DFT results

ThCo3Ni2 (Cmmm, #65) | r2SCAN meta-GGA | site magnetic moment (max.): 1.76 Bohr magnetons | magnetic polarization J: 0.66 T | modulus of the electron spin polarization P(E_F): 65 % | FM stabilisation energy against the most favourable competing order: 35 meV per magnetic atom
Ba3SiO (Pnma, #62) | DFT (PBE) | average volume per atom: 31 Å³ per atom
altaite (PbTe) | DFT (PBE) | calculated density: 7.84 g cm⁻³ | E_hull (compound itself excluded from the hull): -250 meV per atom | atomisation energy per atom: 3.09 eV/atom; vs measured: density 8.16 g/cm³ (given as specific gravity), cohesive energy 465 kJ/mol (heats of formation)
Rb7Mn8F23 (Amm2, #38) | r2SCAN+U | calculated density: 4.04 g cm⁻³ | E_hull (compound itself excluded from the hull): 39 meV per atom
Gd2MgPd2 (P4/mbm, #127) | DFT (PBE) | calculated density: 7.94 g cm⁻³ | E_hull (compound itself excluded from the hull): 0 meV per atom | atomisation energy per atom: 4.01 eV/atom | DOS(E_F): 0.79 per eV per atom
LiMg2ReN4 (Pmn21, #31) | DFT (PBE) | calculated density: 4.79 g cm⁻³ | E_hull (compound itself excluded from the hull): -179 meV per atom | atomisation energy per atom: 4.86 eV/atom
AgYP2Se6 (P-31c, #163), non-spin-polarized | r2SCAN meta-GGA | average volume per atom: 27 Å³ per atom
FeCo3Rh4 (Im-3m, #229) | r2SCAN meta-GGA | average volume per atom: 13 Å³ per atom
LaPdAs (P63/mmc, #194) | HSE06 hybrid DFT | calculated bandgap energy: 0.0 eV
K2SrBr4 (I-42d, #122) | HSEsol | net spin moment: 0.0 Bohr magnetons per atom
BaFe2OSe2 (Pmmn, #59) | r2SCAN linear response | width of the magnon spectrum calculated by linear response: 110 meV | Weiss constant θ from linear-response J_ij: -770 K | magnon velocity v_m calculated by the linear-response method: 41.4 km s⁻¹
MnFeCl4 (P21212, #18) | a study of an altermagnet's splitting in HSE06 (with r2SCAN's k-mesh correction) (remark: from a coarse k-mesh) | HSE06 mean altermagnetic band splitting: 0.087 eV
KAuI4 (P21/c, #14) | HSE06 hybrid DFT | calculated direct gap E_g^dir: 1.60 eV
Co2O3 (C2/m, #12) | r2SCAN+rVV10 | calculated direct gap E_g^dir: 0.41 eV
SmPd5Ge (P4/mmm, #123) | DFT (PBE) (remark: 4f moments left out) | net spin moment: 0.0 Bohr magnetons per atom
Tl3LuO4 (P3m1, #156) | HSE06+D3 | calculated bandgap energy: 1.4 eV